OFR2 predicts that Sr3HfTi2Pt6 [Cmmm] has a formation energy from the elements of -0.84 eV/atom.